Q: What does transition-state theory on PBEsol with r2SCAN+rVV10's prefactor give for a single Mn adatom supported on a MoSe2 monolayer sheet (remark: the same calculation in r2SCAN+rVV10 missed its lab check on barriers; a closer site of lower spin may have been missed)?
A: The jump rate per path along the easiest diffusion direction at 25 °C is 1.1e+07 s⁻¹, the jump rate per path along the easiest diffusion direction at 100 °C is 1.4e+08 s⁻¹, the jump rate per path along the easiest diffusion direction at 250 °C is 2.7e+09 s⁻¹ and the jump rate per path along the easiest diffusion direction at 400 °C is 1.4e+10 s⁻¹.

Task: estimate the r²SCAN result for an extra O atom in amorphous Cu50Zr50 (in one cell, at the most stable site, with nearby atoms Zr 2.18, Zr 2.23, Zr 2.28, Zr 2.34, Zr 2.36, Zr 2.49 Å away) (remark: a learned potential made the glass).
Answer: lowest of the three O vibrational frequencies with host atoms fixed 287 1/cm, middle of the three O normal-mode frequencies in a rigid host 351 1/cm and highest of the three O vibrational frequencies with host atoms fixed 443 1/cm

Task: estimate the r²SCAN result for an O atom (bonded to 2 In and 1 Ga at 1.83 to 2.18 Å) in amorphous multicomponent oxide with In, Ga and Zn cations in a mole ratio of 1:2:1 (defect-free, quenched sample 5) (remark: such values missed their lab check; a learned potential made the glass).
Answer: C_Q (e²qQ/h) of ¹⁷O 4.61 MHz and asymmetry ηQ of the quadrupole coupling tensor 0.69

Task: estimate the r2SCAN molecular dynamics result for one impact of a neutral 25 eV Ar atom on initially bare Si(100), with buckled dimers (p(2×2)), after adding 16.9 F per nm² (incident along the normal, aimed at a point 0.1 Å from the highest Si atom, on a line that passes 1.43 Å from F 0.7 Å above the top and 1.53 Å from F 0.7 Å above the top, slab at 0 K, depths below the host's highest atom, negative above it) (remark: one trajectory, not a mean).
Answer: projectile depth position (t = 1.2 fs) -3.75 angstrom, projectile depth position (t = 7.1 fs) -3.10 angstrom, projectile depth position (t = 13 fs) -2.46 angstrom, projectile depth position (t = 20.4 fs) -1.75 angstrom, projectile depth position (t = 24.6 fs) -1.48 angstrom and projectile depth position (t = 50.2 fs) -1.62 angstrom

Task: estimate the HSE06 on r2SCAN+rVV10 geometries result for zinc blende AlN co-doped with 8.33% Li and 8.33% Ta on the cation sites (stress-free, one quasi-random Al40Li4Ta4N48 cell) (remark: this method missed its lab check).
Answer: calculated bandgap energy (counting any defect levels) 1.62 eV

Task: estimate the rev-vdW-DF2 result for the reaction Ir(EtCp)(chd)* → Ir(EtCp)* + chd* on Ir(211) precovered with 7.7 CO per nm² (1.82 nm² cell, chd: 1,3-cyclohexadiene) (remark: this method missed its lab check on clean surfaces' barriers; the barrier may be far too high, as the path may not begin at the reactant's lowest pose; the saddle has no imaginary mode on a rigid slab).
Answer: Ea,app (from the gas-phase reactant) -0.78 eV

Task: estimate the PBEsol on HSE06 geometries result for N on O's site next to Y on Hf's site in monoclinic HfO2 (P21/c) (charge +3, spin 1/2, on the O site with 3 Hf at a mean 2.08 Å, about C1 symmetry, nucleus: O with 1 N at 1.36 Å and 3 Hf at 2.26 to 2.36 Å, 1.36 Å from the atom with the most spin).
Answer: a_iso(¹⁷O) -6.05 MHz, ¹⁷O dipolar hyperfine coupling T (A∥ = a_iso + 2T) -22.0 MHz, nuclear quadrupole coupling constant of ¹⁷O -11.3 MHz and N↑ − N↓ in the atom's Voronoi cell 0.123 electrons

Task: estimate the rev-vdW-DF2 result for the breakup of the adsorbed Rh(hfac)(CO)2 complex into surface-bound Rh(CO)2 and hfac fragments on the rhodium (100) surface (hfac: hexafluoroacetylacetonate) (remark: the saddle has no imaginary mode on a rigid slab; the barrier may be too low, as DFT didn't follow the whole path).
Answer: Rh-O bond length in the transition state (breaking bond) 2.82 angstrom, Q_ads^TS (Bader, net) -1.35 e and change in forward activation energy on including zero-point energy -0.04 eV

Q: What does DD-r2SCAN give for the Pd_Mg defect in periclase (MgO) (net spin 0 μB at charge +2 and 1 μB at charge +1) (remark: such values missed their lab check)?
A: The vertical luminescence energy for conduction-band electron capture, initial defect charge +2 is 4.44 eV, the vertical optical ionization energy, electron to the conduction band, initial charge state +1 is 7.65 eV, the vertical emission energy for radiative hole capture at charge state +1 is 0.98 eV and the E_abs for hole photoemission to the valence band from q = +2 (vertical) is 4.18 eV.

Task: estimate the r2SCAN with a full core hole result for an O atom (neighbours Ga at 1.81 Å (which has 4 O), Ga at 1.86 Å (4 O), Zn at 1.99 Å (4 O)) in gallium zinc oxide (amorphous, 2 Ga per 1 Zn) (defect-free, quenched sample 6, 1 eV broadening, energy scale calibrated to ZnO's measured peak) (remark: such values missed their lab check; a learned potential made the glass).
Answer: leading-edge position of the O K-edge XAS at σ_abs = 0.25 Mb 532.84 eV, spectral centroid Ec of the oxygen K-edge absorption in the range 528 to 548 eV 538.86 eV, O K-edge NEXAFS peak position (1st of 3) 534.5 eV, energy position of oxygen K-edge XANES peak 2 of 3 537.4 eV and O K-edge XANES peak position (peak 3 of 3) 545.7 eV

Q: What does r2SCAN+rVV10 give for the band of the Mo-O stretch of OH bonded to Mo (one mode per cell) at the reacting site after the step O-MoCl4* + H2O → O-MoCl3(OH)* + HCl (earlier: MoCl5 binds at O-H and loses Cl as HCl) on hydroxylated α-Al2O3(0001), with 15.3 bridging OH per nm² (1.4 nm² cell) (remark: not checked against measurements; the product may have lower forms; less sure, as it couples to atoms that were held)?
A: The out-of-plane IR intensity per cell is 0.0 km/mol.

Task: estimate the PBEsol result for La,H-codoped polar orthorhombic ZrO2 (Pca2₁) with La on 3.12% of cation sites and H on 1.56% of anion sites (stress-free, one quasi-random Zr31LaO63H cell) (remark: not checked against measurements).
Answer: bulk modulus (Voigt–Reuss–Hill average) 202 GPa and shear modulus (Voigt–Reuss–Hill average) 100 GPa

Q: What does HSE06 give for the Sr_B defect in cubic AsB (F-43m) (remark: not checked against measurements)?
A: The acceptor ionization energy (0/-) is 0.92 eV and the charge-state transition level (0/-) under the CBM is 0.91 eV.

Task: estimate the DD-RSH-CAM result for the Ga_Zn defect in MgSe8Zn7 (F-43m) (an ordered alloy, on the 24g site with 4 Se neighbours at a mean 2.46 Å).
Answer: dNN(Ga–Se) at q = +1 2.41 angstrom, Ga displacement from the ideal lattice site, charge state +1 0.00 angstrom, dNN(Ga–Se) at q = -1 2.59 angstrom and Ga displacement from the ideal lattice site, charge state -1 1.56 angstrom

Q: What does r2SCAN+rVV10//rev-vdW-DF2 give for the reaction Ni(Me-amd)* → Ni* + Me-amd* on Ni/Si-terminated NiSi(010) (axes b < a < c) (Me-amd: N,N'-dimethylacetamidinate) (remark: this method puts whole depositions too far uphill)?
A: The ΔE of reaction with adsorbates at infinite separation is -0.26 eV.

Task: estimate the r2SCAN+rVV10 result for the etch reaction MnCl2(s) + 2 H2O(g) → Mn(OH)2(g) + 2 HCl(g) of bulk MnCl2 (R-3m).
Answer: energy change of the overall reaction per etched atom 4.08 eV

Q: What does HISS give for interstitial hydrogen in amorphous indium gallium oxide (In:Ga = 1:1) (180-atom sample no. 1, Fermi level at the conduction band minimum, against ½H2) (remark: a learned potential made the glass; not checked against measurements)?
A: The lowest defect formation energy over all sites, charge state +1 is -1.14 eV.

Q: What does LDA give for tin-doped ZrO2 in the polar Pca2_1 phase, Sn on 6.25% of cation sites ((001) film at +2% biaxial strain, one quasi-random Zr30Sn2O64 cell, uniform polarization reversal with the polar and spacer layers swapping roles) (remark: the same calculation in r2SCAN+rVV10 missed its lab check; real films switch at far lower fields)?
A: The forward-switching intrinsic Ec, from the steepest gradient of the energy–polarization path is 27.9 MV/cm and the theoretical intrinsic coercivity from the steepest slope of the polarization-reversal path, backward is 27.0 MV/cm.

Task: estimate the rev-vdW-DF2 result for the reaction Ru(acac)2(CO)2* → Ru(acac)(CO)2* + acac* on Ru(10-15) precovered with 5.9 Al per nm² (1.69 nm² cell, acac: acetylacetonate) (remark: the barrier may be too high, as the path starts above the reactants' lowest state; an earlier saddle may be higher).
Answer: Ru-O bond length in the transition state (breaking bond) 2.50 angstrom, ν‡ (magnitude of the imaginary frequency, fixed slab) 31 1/cm, Q_ads^TS (Bader, net) -3.38 e and change in forward activation energy on including zero-point energy 0.00 eV

Task: estimate the harmonic transition-state theory on RPBE//rev-vdW-DF2 result for the elementary step Ni(NO)* → Ni* + NO* on the Al-terminated Ni2Al3(10-11) slab (remark: a ligand is bound by another atom than usual).
Answer: lg(k_fwd/s⁻¹) at 200 °C 9.7, lg(k_fwd/s⁻¹) at 300 °C 10.3 and lg(k_fwd/s⁻¹) at 400 °C 10.7

Q: What does rev-vdW-DF2 give for the reaction SiH2I2* → SiH2I* + I* on Si-terminated PtSi(011) (axes b < a < c) precovered with 5.1 F per nm² (1.58 nm² cell) (remark: this method missed its lab check on clean surfaces' barriers; the barrier may be too high, as the path starts above the reactants' lowest state; the surface itself rearranges; the layer rearranges into a higher form than its reference, and a lower one may exist)?
A: The reverse activation barrier from the separately adsorbed products is 1.11 eV and the Ea,app (from the gas-phase reactant) is 0.61 eV.

Q: What does r²SCAN give for As on Pt's site at the intrinsic stacking fault on (111) in Pt (Fm-3m) (remark: this method missed its lab check; a lower structure may be missing)?
A: The change in fault energy per 1% of sites, estimated for a dilute random solid solution is -13.9 mJ/m².

Task: estimate the HSE06 on r2SCAN geometries result for a Ga atom (bonded to 4 O; 3.22 Å from the defect) at two interstitial H from a split H2 (charge 0; as one H on metal and a hydroxyl; the metals nearest to either H are Zn at 1.6 Å, Zn at 2.5 Å, In at 2.6 Å, In at 2.6 Å and In at 2.8 Å) in amorphous multicomponent oxide with In, Ga and Zn cations in a mole ratio of 1:1:2 (remark: such values missed their lab check; a learned potential made the glass).
Answer: ⁷¹Ga C_Q 26.1 MHz

Task: estimate the r2SCAN ΔSCF on r2SCAN+rVV10 geometries result for an N atom (in C7H11HfN; bonded to 2 C and Hf; accepting an H bond from O) of the adsorbed product of the step O-H* + O-Hf(C5H5)(NMe2)2* → (O)2Hf(C5H5)(NMe2)* + HNMe2 (earlier: HfCp(NMe2)3 binds at O-H and loses NMe2 as HNMe2) on amorphous SiO2 with 4.1 OH per nm² (coverage 0.69 per nm²) (remark: not checked against measurements; one small patch, and a learned potential made the glass; the surface is metastable, as it has a lower form; the product may have lower forms).
Answer: N 1s core-level shift (CLS) vs. N bonded to 2 C and Hf in gas-phase CpHf(NMe2)3, averaged over 3 such atoms 1.00 eV, initial-state component of the N 1s core-level shift (CLS) with respect to N bonded to 2 C and Hf in the free HfCp(NMe2)3 molecule, averaged over the 3 such atoms 1.49 eV and screening part of the nitrogen 1s chemical shift, ref. N bound to 2 C and Hf in gaseous (C5H5)Hf(NMe2)3, averaged over 3 such atoms -0.49 eV

Q: What does HSE06-D3(BJ)//r2SCAN+rVV10 give for the reaction SiH2Cl* → SiH2* + Cl* (decomposition of an adsorbed fragment; the group's Cl moves to a surface Ge atom that is three or more bonds from its site, and its Si atom bonds to a surface Ge atom that is two bonds from its site) at the two atoms of one dimer (Ge-SiH2Cl and Ge-Cl) on otherwise clean Ge(001)-2x1 strained in plane by −1.5% (2.48 nm² cell) (remark: not checked against measurements; the reference surface relaxed to a lower form)?
A: The energy of reaction to the product, lowest-energy site found is 0.03 eV.

Task: estimate the r2SCAN ΔSCF result for an O atom (of a hydroxyl; neighbours Ga at 1.94 Å (which has 3 O), Ga at 1.99 Å (5 O); H at 0.974 Å; 0.97 Å from the defect) at interstitial H (charge -1; as a hydroxyl; nearest metals Ga at 2.3 Å, Ga at 2.5 Å, Ga at 2.5 Å, Zn at 3.0 Å and Zn at 3.5 Å) in gallium zinc oxide (amorphous, 1 Ga per 2 Zn) (remark: a learned potential made the glass; metals trap two of the electrons, and in HSE06 such forms are almost never as stable as charge +1; without the cell's charged background, about 0.2 eV higher per unit of positive charge).
Answer: O 1s BE shift vs. mean O BE of the defect-free film 0.67 eV

Q: What does ωB97M-V/SMD//B3LYP-D4 give for the aqueous oxidation of the Ge-Ge bond of GeH-Ge at a corner of a ten-atom cage cut from germanium and capped with H, as on a (111) face (a cluster model of germanium) by HO2⁻ (3 further explicit waters, etchant at 1 mol/L, multistep oxidation) (remark: this method missed its lab check; ωB97M-V's barriers for Ge and SiGe are far above those from measured etch rates)?
A: The largest free energy barrier at 25 °C measured from the reactants or any preceding minimum is 117.7 kJ mol⁻¹, the log10 of the per-bond transition state theory rate in s⁻¹ at 25 °C in 1 M etchant is -7.8 and the log_10 of the per-bond second-order Eyring rate constant (M⁻¹ s⁻¹) at 25 °C in the dilute limit is -7.8.

Task: estimate the HSE06 on r2SCAN geometries result for an O atom (bonded to 2 Ga and 1 Zn; 2.93 Å from the defect) at interstitial H (charge -1; as H on metal; nearest metals In at 1.7 Å, Ga at 2.6 Å, In at 2.7 Å, Ga at 2.8 Å and Zn at 2.8 Å) in amorphous In-Ga-Zn oxide (In:Ga:Zn = 1:4:1) (remark: such values missed their lab check; a learned potential made the glass; usually not the lowest form at this charge).
Answer: C_Q (e²qQ/h) of ¹⁷O 6.31 MHz

Q: What does HSE06 give for the Mo_i defect in 4H-CSi (P6_3mc) (4H polytype, charge +2, spin 1, about Cs symmetry, nucleus: Si with 4 C at 1.76 to 2.04 Å and 1 Mo at 2.24 Å, 2.24 Å from the atom with the most spin, mean of 2 alike) (remark: the ground state is unsure; the isotropic part lacks core polarization)?
A: The ²⁹Si HFC Axx (principal value of smallest magnitude) is 14.3 MHz, the intermediate-magnitude principal value of the ²⁹Si hyperfine tensor is 15.8 MHz and the ²⁹Si principal hyperfine coupling constant of largest magnitude is 18.2 MHz.

Q: What does r2SCAN + harmonic transition-state theory on rescaled RPBE geometries and vibrations give for S_i diffusion in Co (Fm-3m) (ferromagnetic) (remark: not checked against measurements; this functional tends to overestimate metals' moments; most of the impurity would be trapped at vacancies, so a measured diffusivity would be lower)?
A: The base-10 logarithm of the diffusivity D (m²/s) at 100 °C is -19.7, the base-10 logarithm of the diffusivity D (m²/s) at 400 °C is -13.4, the base-10 logarithm of the diffusivity D (m²/s) at 800 °C is -10.4, the Arrhenius activation energy Ea of diffusion at 400 °C is 1.05 eV and the log10 of the diffusion pre-exponential factor D0 (m²/s) at 400 °C is -5.5.

Q: What does HSE06 give for O on As's site next to Te on As's site in zinc-blende GaAs (F-43m) (charge +1, spin 1/2, about C1 symmetry, nucleus: Ga with 4 As at 2.45 Å, 4.05 Å from the atom with the most spin, the lower in isotropic coupling's size of 2 such) (remark: this charge is never the stable one; the isotropic part lacks core polarization)?
A: The isotropic hf interaction constant a of ⁶⁹Ga is 121 MHz and the axial hyperfine coupling constant b of ⁶⁹Ga (with A∥ = a + 2b) is 5.46 MHz.

Task: estimate the HSE06 on r2SCAN geometries result for an O atom (bonded to 3 In; 3.15 Å from the defect) at interstitial H (charge -1; as a hydroxyl; nearest metals In at 2.8 Å, In at 2.8 Å, In at 3.0 Å, In at 3.0 Å and In at 3.2 Å) in indium gallium oxide (amorphous, 2 In per 1 Ga) (remark: such values missed their lab check; a learned potential made the glass; metals trap two of the electrons, and in HSE06 such forms are almost never as stable as charge +1; includes a lasting rearrangement of the glass).
Answer: C_Q (e²qQ/h) of ¹⁷O 5.78 MHz